Calculated properties

gaseous CdMe, name: methylcadmium by ωB97X-D3(BJ) => charge on the Cd atom from Hirshfeld population analysis (HPA) 0.20 e, Hirshfeld charge of the methyl ligand -0.20 e, unpaired spin population on cadmium from Hirshfeld analysis 0.69, integrated Hirshfeld spin density on the methyl group 0.31